Calculated properties

formula & space group & case & theory & remark & surface energy [J/m²] \\
\hline
Ti4InSnC2(11-20) surface & P-6m2, no. 187 & 6.2 Å slab & HSE12s & doubtful: it includes the strain energy of another functional's geometry & 2.33 \\
TiRuFeGe(110) surface & F-43m, no. 216 & 6.2 Å slab & DFT-PBEsol & doubtful & 2.48 \\